Simulation summary

When a metal-ferroelectric-metal stack of (001)-oriented P4mm PbZr0.5Ti0.5O3 and Pt(001) electrodes at zero bias (16 cation planes thick, ending in (Zr,Ti)O2 below and PbO above, ordered alloy, fcc Pt strained to fit the film, abrupt single-domain model) is calculated with RPBE on r²SCAN+rVV10 geometries (remark: not checked against measurements; such voltages were far off in lab checks, mostly with the wrong sign), the built-in bias Vbi (TE minus BE electron barrier, D = 0) is 0.43 V.